First-principles data

crystal, space group, system, theory, remark, γ_surf [J m-2]
La8Sn5Bi, I-4, (103) surface, r2SCAN+rVV10, -, 1.1
CuGa₃Ta₂, No. 194, (202̄1) surface, PBEsol, -, 1.9
Ca3Ga2Ge3, Pnma, (201) surface, r2SCAN, -, 0.9
MgSn₂Y, No. 121, (301) surface, r2SCAN, -, 0.9
CMoV, No. 156, (0001) surface, r2SCAN, -, 2.7
Fe₄MgY, No. 216, (111) surface, r2SCAN, -, 1.6
O₉Te₂V₂, No. 43, (010) surface, r2SCAN+rVV10, -, 0.6
Fe₃Sb₈Zn, No. 10, (001) surface, r2SCAN, -, 0.6
Mo₄Nb₂W₃, No. 164, (112̄1) surface, r2SCAN, -, 3.4
Ca₃MoO₆, No. 146, (101̄4) surface, r2SCAN+rVV10, may be polar, 1.3
Fe7Co4Ga, C2/m, (221) surface, r2SCAN, -, 2.5
CdN₂Si, No. 26, (110) surface, r2SCAN, -, 1.4
2H-CuScO2, P63/mmc, (10-10) surface, PBEsol, -, 0.8
BLa₂Pt₄, No. 11, (100) surface, r2SCAN, -, 1.1
Al₃CuEr₃Ge₂, No. 189, (213̄0) surface, PBEsol, -, 1.4
Al₂CuMn, No. 123, (103) surface, r2SCAN, -, 1.5
Ga₂MgN₄Si, No. 121, (112) surface, PBEsol, may be polar, 2.6
Ag₂CdSSiTe₃, No. 8, (001) surface, r2SCAN, -, 0.2
Eu₂Pr, No. 139, (103) surface, r2SCAN, -, 0.6
S₂Sc₄Se, No. 63, (011) surface, r2SCAN+rVV10, -, 1.1
BiAlO3, Pcca, (010) surface, r2SCAN+rVV10, -, 0.8
Co₁₂Mn₅Y₂, No. 166, (101̄1) surface, r2SCAN, -, 1.8
CuTe₃Y₄, No. 63, (010) surface, r2SCAN, -, 0.2
Cu₂S₂SiTe₂Zn, No. 42, (113) surface, r2SCAN+rVV10, -, 0.5